Computed values

When tetragonal AgTa$_{35}$Te$_5$Se$_5$ (P4) is calculated with r2SCAN+rVV10, the bulk modulus is 95 GPa.
When rhombohedral ordered Ba$_{0.2}$Ca$_{0.8}$O (R-3m) is calculated with r²SCAN, the bulk modulus is 105 GPa.
When orthorhombic Pt$_2$FeNa (Pnma) is calculated with r²SCAN, the bulk modulus is 89 GPa.
When rhombohedral WCu$_3$SbSe$_3$ (R3m) is calculated with r²SCAN, the bulk modulus is 41 GPa.
We ran r²SCAN on tetragonal Ba$_3$O$_4$ (P4/nmm) and found that its bulk modulus is 72 GPa.
When KCdVO4 (Cmcm) is calculated with r²SCAN, the bulk modulus is 78 GPa.
When monoclinic Ga$_3$Sc$_3$ZnO$_{10}$ (P2/m) is calculated with r²SCAN, the bulk modulus is 189 GPa.
When triclinic Ti$_3$Hf$_3$C$_2$N$_3$ (P1) is calculated with r²SCAN, the bulk modulus is 221 GPa.
When Pd7PtIn2Al2 (Pm) is calculated with r2SCAN+rVV10, the bulk modulus is 170 GPa.
When Tl3PS4 (Pnma) is calculated with r2SCAN+rVV10, the bulk modulus is 23 GPa.
We ran r2SCAN+rVV10 on orthorhombic ordered WTe$_{1.5}$Se$_{0.5}$ (Pmn2$_1$) and found that its bulk modulus is 43 GPa.
When triclinic CuMgTeSe3O10 (P1) is calculated with r2SCAN+U+rVV10, the bulk modulus is 35 GPa.